First-principles data

PBEsol predicts that YAuInAl4 (P4/mmm) has a wavenumber of the lowest-lying optical phonon at the Brillouin zone centre (negative if imaginary) of 68.15 1/cm.
HSE06 predicts that double perovskite Cs2NaScBr6 has a mean atomic volume of 35.0 Å³/atom.
r²SCAN+D3(BJ) gives InGa2Al3Se3S3 (#157) a harmonic average of the effective mass of holes over crystal directions of 0.509 m_e, a largest normal-mode wavenumber at the simulation cell's Brillouin-zone center of 422.2 1/cm and an alloy formation enthalpy from the P3m1 parent compounds GaAlSeS and InAlSeS of 2.014 meV/atom.
r²SCAN gives CsInSe2 (#15) (remark: without LO-TO splitting) a highest optical phonon frequency at Γ of 241 1/cm.
PET-OMAD-S (machine-learned potential) gives Mg2CdTeSe2 (P21) a compression modulus of 42 GPa.
HSE06 gives HgCd4SSe4 (#160) (remark: without LO-TO splitting) a highest optical phonon frequency at Γ of 275 1/cm.
PBEsol gives CsRb3HFBr2 (#6) a CBM effective mass of 0.69 m_e.
r²SCAN predicts that HfZr4VN6 (P3m1) (remark: not the ground state; doubtful) has a density of states N(E) averaged over approximately EF ± 0.4 eV of 0.444 states/eV per atom.
HSE06 predicts that Cs2PbSb2 (#72) has a calculated density of 4.791 g/cm^3, a ⟨dNN⟩ of 3.344 Å, an a of 8.201 Å, a unit cell dimension b of 15.71 Å, a c lattice constant of 7.711 Å and a Pb–neighbour distance averaged over the 4 closest atoms of 2.923 Å.
PBEsol predicts that SrZn2F6 (#162) (uniaxial strain ε = -2% along [1-100]) has a strain energy of 1.044 meV/atom and a longitudinal stress in uniaxial tension (+) or compression (−) of -1.177 GPa.
LDA gives TaZrMoS6 (P3m1) (remark: doubtful: it includes the strain energy of another functional's geometry) a heat of formation of -1.17 eV per atom.
PBEsol predicts that ZrNb2W (#123) has a calculated density of 10.63 g/cm^3, a ⟨dNN⟩ of 2.816 Å, an a of 3.239 Å, a c lattice constant of 6.864 Å and a mean distance d_avg of the 13 nearest atoms from the Nb site of 2.998 Å.
r²SCAN predicts that Zr5CN4 (P-6m2) (on the lattice of Nb5CN4) has a phonon contribution to the basal-plane electrical resistivity at 300 K of 49.75 μΩ-cm, a phonon-limited electrical resistivity ρc at 300 K of 27.88 μΩ-cm, an electron-phonon coupling constant λ of 0.674 and a mean free path of electrons at 300 K of 3.691 nm.
HSE06 gives MoZn3 (P4/mmm) a wavenumber of the lowest-lying optical phonon at the Brillouin zone centre (negative if imaginary) of 79.08 1/cm.
r²SCAN predicts that Lu2Se3 (lutetium(III) selenide) (#15) has a static dielectric constant ε0 of 17.0.
SevenNet-l3i5 (machine-learned potential) predicts that CuCdHgAs2O8 (#1) has a mean atomic volume of 14.8 Å³/atom.